Calculated properties

At the RPBE on rescaled r2SCAN geometries level, a Cl interstitial in titanium nitride Ti<sub>2</sub>N in P4<sub>2</sub>/mnm (kick-out configuration with Cl on the N site, in equilibrium with 1 bar HCl and 1 bar H<sub>2</sub>, provided no compound precipitates) (remark: not checked against measurements; the lowest interstitial has a host atom off its site, which may take a high barrier to reach; in the undisturbed crystal it would dissolve less, bind to vacancies more strongly and perhaps move faster) shows a log10 of the equilibrium concentration of dissolved Cl in atoms per host atom at 100 °C of -46.3, a log10 of the equilibrium concentration of dissolved Cl in atoms per host atom at 400 °C of -27.9 and a log10 of the equilibrium concentration of dissolved Cl in atoms per host atom at 800 °C of -19.3.
According to DD-RSH-CAM, Br replacing O in alpha-quartz GeO<sub>2</sub> in P3<sub>1</sub>21 (remark: a further charge may be stable; this method missed its lab check) has a lowest stable charge state of -1 e.
According to r2SCAN + transition-state theory with r2SCAN vibrations, the tungsten silicide WSi<sub>2</sub> in I4/mmm (0.2 at.% Si-rich) (remark: this method missed its lab check on diffusion in compounds; a lower path may exist; may not be converged with the cell's size) has an E<sub>a</sub> of the formula-unit net-transport diffusivity (not tracer) at 300 °C, ∥ c of 7.64 eV, a log10 of the mass-transport (not tracer) diffusion coefficient of whole formula units in cm²/s at 100 °C along the c axis of -103.9, a log10 of the mass-transport (not tracer) diffusion coefficient of whole formula units in cm²/s at 300 °C along the c axis of -68.1, a log10 of the mass-transport (not tracer) diffusion coefficient of whole formula units in cm²/s at 400 °C along the c axis of -58.1, a pre-exponential factor of the net-transport (non-tracer) diffusion coefficient of whole formula units along the c axis of 0.1 cm²/s and a c-axis activation volume for net diffusive transport of whole formula units (not tracer diffusion) of 0.31 atomic volumes.
According to r2SCAN, an O atom (bonded to 4 Zn; 2.93 Å from the defect) at an O vacancy with one H 2.3 Å away (charge -1; as H on metal; the missing O was bonded to 1 In and 4 Zn; the metals nearest to the vacant site are Zn at 1.5 Å, Zn at 1.7 Å, Zn at 2.0 Å, Zn at 2.4 Å and In at 2.4 Å) in a-InZnO (In:Zn = 1:5) (remark: not checked against measurements; a learned potential made the glass; it may ionize in a larger cell; metals trap two of the electrons, and in HSE06 such forms are almost never as stable as charge +1; without the cell's charged background, about 0.2 eV higher per unit of positive charge; with the core hole its sign may differ) has an initial-state O 1s core-level shift (CLS) from the mean O binding energy in the defect-free film of -0.09 eV and an initial-state O 1s core-level shift (CLS) from the same atom's binding energy in the pristine structure of 0.06 eV.